Calculated properties

Formula  System  Functional  Remark  Lattice thermal conductivity at 200 K [W/(m K)]  Lattice thermal conductivity at 400 K [W/(m K)]  Lattice thermal conductivity at 600 K [W/(m K)]
3C-SiC  lanthanum atom occupying a silicon lattice site (La_Si), q = -1, n_def = 1 × 10²⁰ cm⁻³, no scattering by free carriers  r²SCAN + T-matrix and Boltzmann transport  this method missed its lab check on dopants that give free carriers; the defect's scattering is probably a little low; may not be converged in the phonon mesh  206  144  110